| formula | system | method | remark | result |
|---|---|---|---|---|
| Si in place of one Ir atom 2.2 Å below the Ir(111) surface | - | RPBE on rescaled rev-vdW-DF2 geometries | the same calculation in rev-vdW-DF2 missed its lab check on pure metals | substitutional formation energy E_form (Si supplied by solid silicon, Ir removed to solid iridium) -0.70 eV; energy of the impurity at this site relative to the same kind of site 4.4 Å deep (negative means more stable here) -0.45 eV |
| Mg substituting for one Mo atom 0.7 Å beneath the stepped Mo(321) surface | - | rev-vdW-DF2 | this method missed its lab check on pure metals | substitutional formation energy E_form (Mg supplied by solid magnesium, Mo removed to solid molybdenum) -0.45 eV; energy of the impurity at this site relative to the same kind of site 4.0 Å deep (negative means more stable here) -1.23 eV |
| one silicon atom incorporated on the iridium sublattice of IrAl at 2.3 Å below the Al/Ir-terminated (110) face | - | r2SCAN+rVV10 on rescaled rev-vdW-DF2 geometries | the same calculation in rev-vdW-DF2 missed its lab check on pure metals; metastable, as a structure with a displaced host atom lies lower | substitutional formation energy E_form (Si supplied by solid silicon, Ir removed to solid iridium) 2.26 eV; energy of the impurity at this site relative to the same kind of site 4.4 Å deep (negative means more stable here) -1.04 eV |
| Br in place of one Al atom in the top plane of the Al/Co-terminated CoAl(110) surface | Br relaxes off the site | RPBE on rescaled rev-vdW-DF2 geometries | the same calculation in rev-vdW-DF2 missed its lab check on pure metals | Br_Al defect formation energy with chemical potentials fixed by gas-phase HBr minus ½ H2 for Br and the elemental solid for Al 1.33 eV; energy of the impurity at this site relative to the same kind of site 4.1 Å deep (negative means more stable here) -4.59 eV |